Formula & System & Method & Remark & Excess normal force per unit width per face along the 3.23 Å cell edge (positive in tension) [N/m] & Half the slab's total excess 2D stress perpendicular to the 3.23 Å lattice vector (tensile positive) [N/m] & Absolute off-diagonal in-plane component of the excess stress tensor per face, with one axis along the 3.23 Å cell edge [N/m] \\
\hline
(0001) slab in vacuum with 6 cation layers cleaved from bulk wurtzite ZnO (space group P6_3mc) & clean surface & r²SCAN+rVV10 & not checked against measurements; the relaxation didn't fully converge; includes the effect of the field from its faces' net charge; it may have no barrier to the lower form; only metastable & -7.36 & -7.33 & 0.01 \\